First-principles data

hexagonal Re (#194)
functional: r2SCAN meta-GGA
remark: not checked against measurements
area-normalized bulk ballistic conductance G_bal/A along [2-1-10] at 300 K: 1.11 ×10¹⁵ S/m²

bare Pt(111) slab, surface Pt atom (bonded to 11 Pt, and to Al of the adsorbate; 2.2 Å below the adsorbate-free surface's top heavy atom; one of 3 alike) beside the adsorbed product of the step AlMe2* → AlMe* + Me* (earlier: AlMe3 monomer dissociates at its bond to Me), θ = 0.94 nm⁻²
functional: PBEsol ΔSCF on r2SCAN+rVV10 geometries
remark: its lab check passed, but had no case like this; one Me had left the Al atom beforehand, which the equation doesn't show; the program warned about the relaxation's electronic state; the product may have lower forms
BE(Pt 4f7/2) relative to the Fermi edge with single-line experimental calibration: 71.10 eV
EB(Pt 4f7/2) − EB(substrate Pt 4f7/2): 0.04 eV

bare ruthenium (0001) substrate, band of the rock of CH3 bonded to Al (the higher in wavenumber of 2 such; one mode per cell) at the reacting site after the step AlMe2(OiPr) → AlMe(OiPr)* + Me*, 1.0 nm² per periodic cell
functional: r2SCAN+rVV10
remark: such values missed their lab check in r2SCAN+rVV10; the product may have lower forms
harmonic vibrational frequency: 663 cm-1
harmonic wavenumber after deuteration (H → D): 532 cm-1

Ta substituting for Al at the Σ5 (310)[001] symmetric tilt grain boundary in L12 Al3Sc, solute coverage 1.89 atoms/nm²
functional: LAK + Landauer transport
remark: the same calculation in r2SCAN missed its lab check on pure metals' clean boundaries; may not be converged
ΔγGB (specific resistance change from the clean GB): 0.050 fΩ m²
specific resistance: 1.86 fΩ m²
mean electron reflectivity: 51.7 %
ballistic Landauer conductance per unit area: 0.2787 ×10¹⁵ S/m²